DFT results

At the rev-vdW-DF2 level, splitting of COOH* into CO* + OH* on the mixed aluminum/iridium-terminated IrAl(110) surface (remark: not checked against measurements) shows a reaction energy at infinite separation of the adsorbed species of -0.84 eV.
According to optB88-vdW//r2SCAN+rVV10, the reaction RuO4 → RuO3* + O* at a full inhibitor layer of butylphosphonic acid (bound by BuPO3H2 → PC4H10O3* + ½ H2; 5.7 per nm²) on bare Ru(0001) (1.57 nm² cell) (remark: not checked against measurements; includes a rearrangement of the surface; other bonds change too; the inhibitors move aside, over an unknown barrier; the reference layer relaxed to a lower form) has a ΔE_rxn (separated reactants → adsorbed products) of -3.08 eV.
At the r2SCAN+rVV10 level, the reaction HfCl4 → HfCl3* + Cl* at a full inhibitor layer of ethanethiol (bound by EtSH + OH* → C2H5S* + H2O; 3.3 per nm²) on amorphous HfO2 with 6.7 OH per nm² (1.19 nm² cell) (remark: not checked against measurements; one patch of a glass that a learned potential made) shows a ΔE_rxn (separated reactants → adsorbed products) of -1.30 eV.
According to optB88-vdW//rev-vdW-DF2, the reaction Ni(dmap)2* → Ni(CH3N(CH3)CHCH(CH3)O)(dmap)* + H* on Si-terminated NiSi2(111) (dmap: 1-dimethylamino-2-propoxide) (remark: this method puts whole depositions too far uphill) has a reaction energy at infinite separation of the adsorbed species of -1.53 eV.
At the rev-vdW-DF2 level, the reaction AlCpCl* → AlCl* + (Cp)* on Al-terminated RuAl(100) (remark: this method puts whole depositions too far uphill) shows a reaction energy at infinite separation of the adsorbed species of 0.08 eV.
According to RPBE//rev-vdW-DF2, the reaction CH2C(O)O* → CHC(O)O* + H* on Mo(321) (remark: not checked against measurements) has a reaction energy at infinite separation of the adsorbed species of -0.43 eV.
At the rev-vdW-DF2//r2SCAN+rVV10 level, the etch step *Zr + *OH + HCl(g) → *Zr-Cl + H2O(g) (HCl turning OH into H2O) on hydroxylated m-ZrO₂(1̄11) (4.5 bridging OH nm⁻²) (1.33 nm² cell) (remark: not checked against measurements) shows an energy change of reaction, separated reactants to products after desorption of -0.47 eV, a ΔE (separated reactants → separated products, best site) of -0.57 eV, a ΔE from separated reactants to adsorbed products, prior to desorption of -1.59 eV and a desorption energy of the product molecule of 1.12 eV.
According to RPBE//rev-vdW-DF2, the reaction Mo(NH)Cl* → Mo(NH)* + Cl* on Mo/N-terminated β-Mo2N(001) (remark: this method puts whole depositions too far uphill; the program warned about an electronic state) has a reaction energy at infinite separation of the adsorbed species of 0.96 eV.